Calculated properties

ordered Ge0.75Si0.25 [P-3m1, no. 164] (-0.8% uniaxial strain along [0001]) was studied in Tersoff (force field) (remark: without LO-TO splitting), where its highest zone-center phonon equals 433 cm-1.
An atomically thin sheet of ordered Sn3Mg0.5Zn0.5O4 (+2% biaxial strain in its plane) was studied in r²SCAN, where its hole mass (harmonic mean over directions) equals 4.761 m_e, its energy relative to the unstrained cell equals 7.454 meV/atom and its mean in-plane stress, positive in tension equals 1.709 N/m.
B2 ruthenium monoaluminide (+2% biaxial strain in the (001) plane) was studied in r2SCAN+rVV10, where its density of states within about 0.2 eV of the Fermi level equals 0.763 states/eV per atom and its mean Fermi velocity equals 5.729 10⁵ m/s.
Within r2SCAN+D3(BJ), VMo3Te2S6 [Pm, no. 6] (+0.8% uniaxial strain along [100]) is found to have a volume of 19.9 Å³/atom.
calcite-type gallium orthoborate (+2.4% biaxial strain in the (0001) plane) was studied in r²SCAN, where its strain normal to the (0001) plane equals -1.785 %.
Ta3MoO6 [R3, no. 146] was studied in PET-OMat-S (machine-learned potential), where its volume equals 11.7 Å³/atom.
Within PET-OMAD-S (machine-learned potential), Ga2AlN3 [P3m1, no. 156] (P3m1 order with 17% unlike pairs) is found to have a formation energy of -0.90 eV/atom.
ordered Hg0.5Zn0.5S [P3m1, no. 156] was studied in PET-OMat-S (machine-learned potential), where its elastic constant C44 equals 22.30 GPa, its Poisson's ratio (Hill average) equals 0.321, its longitudinal speed of sound in a polycrystal equals 3.902 km/s, its transverse speed of sound in a polycrystal equals 2.003 km/s and its elastic Debye temperature equals 233.5 K.